DFT results

formula & space group & functional & V/N [Å³/atom] \\
\hline
monoclinic VCl$_{2}$ (vanadium dichloride) & C2/m & PBE+D3(BJ) & 20.2 \\